DFT (PBEsol) predicts that an intermetallic CoNi$_2$Cu(110) slab (space group Pmm2, No. 25) (8.0 Å slab) has a surface energy per unit area of 2.14 J m⁻².
PET-OMat-S (machine-learned potential) predicts that a PbSi$_4$Ge$_5$(100) slab (space group I$\bar{4}$m2, No. 119) (6.1 Å slab) (remark: doubtful: the cells may differ in a second way, such as a distortion that only some of them made, so their differences needn't come from the stated change) has a surface energy per unit area of 0.78 J m⁻².
DFT (LDA) predicts that a vacancy-ordered double perovskite cesium hafnium chloride(111) slab (17.9 Å slab) (remark: doubtful: it includes the strain energy of another functional's geometry) has a surface energy per unit area of 0.12 J m⁻².
PET-OMAD-S (machine-learned potential) predicts that the (10-10) surface of wurtzite AlN (space group P63mc) (5.4 Å film) has a surface energy per unit area of 2.12 J m⁻².
DFT (PBE) gives an intermetallic Zr$_2$PdZn(110) slab (space group P4/mmm, No. 123) (9.5 Å slab) (remark: doubtful: it includes the strain energy of another functional's geometry) a surface energy per unit area of 1.54 J m⁻².
MACE-MPA-0 (machine-learned potential) gives the (010) surface of TiW (space group Cmmm) (11.3 Å film) a surface energy per unit area of 2.22 J m⁻².
DFT (PBE) predicts that the (0001) facet of quartz (silica) (space group P3$_2$21, No. 154) (7.3 Å slab) (remark: doubtful: it includes the strain energy of another functional's geometry) has a surface energy per unit area of 2.23 J m⁻². Measurements on SiO2 (quartz, P3121) find a mean surface energy of 0.78 J/m² (powder).
DFT (PBE) gives the (11$\bar{2}$0) facet of gallium aluminum phosphide GaAl$_2$P$_3$ (space group P3m1, No. 156) (3.9 Å slab) (remark: doubtful: it includes the strain energy of another functional's geometry) a surface energy per unit area of 0.66 J m⁻².
DFT (PBEsol) predicts that the (100) facet of mercury telluride (HgTe) (space group I$\bar{4}$m2, No. 119) (8.8 Å slab) has a surface energy per unit area of 0.19 J m⁻².
MACE-MPA-0 (machine-learned potential) predicts that the (0001) facet of gallium aluminum oxide GaAlO$_3$ (space group R$\bar{3}$, No. 148) (13.4 Å slab) has a surface energy per unit area of 1.01 J m⁻².
DFT (PBE) gives the (100) surface of NiFe (space group C2/m) (8.2 Å film) a surface energy per unit area of 2.02 J m⁻².
DFT (PBE) gives an intermetallic NiCu$_2$Al(11$\bar{2}$0) slab (space group P3m1, No. 156) (5.3 Å slab) a surface energy per unit area of 1.45 J m⁻².
SevenNet-l3i5 (machine-learned potential) predicts that a γ-lithium aluminate(001) slab (4.7 Å slab) has a surface energy per unit area of 1.58 J m⁻².
DFT (PBEsol) gives the (0001) surface of SrCd2As2 (space group P-3m1) (22.0 Å film) a surface energy per unit area of 0.52 J m⁻².
DFT (r2SCAN) gives the (010) facet of zirconium tantalum carbide ZrTa$_2$C$_3$ (space group Immm, No. 71) (4.6 Å slab) (remark: doubtful: it includes the strain energy of another functional's geometry) a surface energy per unit area of 1.80 J m⁻².
DFT (PBEsol) predicts that a TiGe$_2$O$_6$(001) slab (space group C2, No. 5) (17.3 Å slab) has a surface energy per unit area of 0.52 J m⁻².
Tersoff (force field) gives a Si$_5$C$_3$(010) slab (space group Cm, No. 8) (8.0 Å slab) (remark: doubtful: the cells may differ in a second way, such as a distortion that only some of them made, so their differences needn't come from the stated change) a surface energy per unit area of 1.80 J m⁻².
optB88-vdW gives an ilmenite lithium niobate(0001) slab (18.9 Å slab) a surface energy per unit area of 0.53 J m⁻².
MACE-MPA-0 (machine-learned potential) predicts that the (111) surface of L12 Ni3Fe (space group Pm-3m) (8.1 Å film) has a surface energy per unit area of 2.30 J m⁻².
PET-MAD-S 1.6 (machine-learned potential) predicts that a bcc indium(111) slab (10.7 Å slab) has a surface energy per unit area of 0.36 J m⁻². In the lab, In (I4/mmm) shows a mean surface energy of 0.63 J/m² (generally measured just below melting point).
DFT (PBE) gives an intermetallic Pt$_2$CuZn(110) slab (space group Fm$\bar{3}$m, No. 225) (8.5 Å slab) (remark: doubtful: it includes the strain energy of another functional's geometry) a surface energy per unit area of 1.41 J m⁻².
DFT (PBEsol) predicts that a Sn$_3$Ge$_2$Pb(010) slab (space group Imm2, No. 44) (13.4 Å slab) has a surface energy per unit area of 0.72 J m⁻².
MS2 predicts that the (10$\bar{1}$0) facet of silver subfluoride (Ag$_2$F) (space group P$\bar{3}$m1, No. 164) (10.0 Å slab) (remark: doubtful: it includes the strain energy of another functional's geometry) has a surface energy per unit area of 0.75 J m⁻².
MACE-MPA-0 (machine-learned potential) gives an orthorhombic palladium monosilicide(001) slab (9.1 Å slab) a surface energy per unit area of 1.47 J m⁻².
PET-OMat-S (machine-learned potential) gives the (11-20) surface of FeNiSi4 (space group R-3m) (5.7 Å film) a surface energy per unit area of 1.51 J m⁻².
DFT (PBE) predicts that the (100) surface of YRu2Si2 (space group I4/mmm) (8.3 Å film) (remark: doubtful: it includes the strain energy of another functional's geometry) has a surface energy per unit area of 2.20 J m⁻².
SevenNet-0 (machine-learned potential) predicts that the (11$\bar{2}$0) facet of yttrium scandium aluminum nitride Y$_2$ScAlN$_4$ (space group R$\bar{3}$m, No. 166) (6.6 Å slab) has a surface energy per unit area of 1.49 J m⁻².
RPBE predicts that the (010) surface of ScNb2VB4 (space group Amm2) (8.3 Å film) (remark: doubtful: it includes the strain energy of another functional's geometry) has a surface energy per unit area of 3.11 J m⁻².
DFT (LDA) predicts that a B31 manganese phosphide(001) slab (5.8 Å slab) (remark: doubtful: it includes the strain energy of another functional's geometry) has a surface energy per unit area of 2.75 J m⁻².
DFT (PBEsol) gives the (10-10) surface of NiCu2Al3 (space group P-3m1) (3.6 Å film) a surface energy per unit area of 1.70 J m⁻².
PET-OMat-S+D3(BJ) (machine-learned potential) gives an orthorhombic calcium stannate(001) slab (5.6 Å slab) a surface energy per unit area of 1.36 J m⁻².
DFT (PBEsol) gives the (110) surface of W2MoSi6 (space group C2/m) (8.5 Å film) (remark: doubtful: it includes the strain energy of another functional's geometry) a surface energy per unit area of 2.66 J m⁻².